Computed values

According to HSE, Ba2MgCd3Ge4 [C222] (+1% biaxial strain in the (001) plane, other dimensions held) has a density of states within about 0.2 eV of the Fermi level of 0.248 states/eV per atom, an energy relative to the unstrained cell of 1.714 meV/atom and a mean in-plane stress, positive in tension of 1.051 GPa.
According to r²SCAN, RbAuTe [P63/mmc] has an energy of formation of -0.78 eV/atom.